Task: estimate the PBEsol result for Ti4VCN4 (Immm, no. 71).
Answer: unit cell dimension a 2.964 Å, cell length b 4.183 Å, c lattice constant 14.86 Å, volumetric mass density 5.597 g/cm^3, average distance from each atom to its closest neighbor 2.088 Å and closest atom–atom distance 2.084 Å

Task: estimate the PBE+D3(BJ) result for Sb substituting for Se (next to 3 W) in WMoSe2Te2 (P3m1) (1 in 8).
Answer: unit cell dimension a 3.413 Å, c lattice constant 13.03 Å, avg. dopant–NN distance (3 neighbors) 2.718 Å and atomic volume change ΔΩ/Ω_0 0.181 %

Task: estimate the r2SCAN result for nitrogen substituting for oxygen in rutile RuO2 (1 in 16).
Answer: unit cell dimension a 4.520 Å, c lattice constant 3.072 Å, avg. dopant–NN distance (3 neighbors) 1.891 Å and atomic volume change ΔΩ/Ω_0 0.347 %

Task: estimate the r2SCAN result for aluminum substituting for silicon (site 2 of 2) in 4H-SiC (1 in 16).
Answer: unit cell dimension a 3.085 Å, c lattice constant 10.14 Å, avg. dopant–NN distance (4 neighbors) 1.974 Å and atomic volume change ΔΩ/Ω_0 1.049 %